CdI2-type SiS2 (P-3m1), carriers: electrons; full matrix elements in PBEsol, on HSE06's bands; electron mobility from full matrix elements: 120 cm²/(V s)
1T-SnS2, carriers: electrons; full matrix elements in PBEsol, on HSE06's bands; electron mobility from full matrix elements: 93 cm²/(V s)
AlAs, carriers: electrons; full matrix elements in PBEsol, on HSE06's bands; electron mobility from full matrix elements: 540 cm²/(V s)
anatase TiO2 (I41/amd); full matrix elements in PBEsol, on HSE06's bands; electron mobility from full matrix elements: 180 cm²/(V s); hole mobility from full matrix elements: 21 cm²/(V s)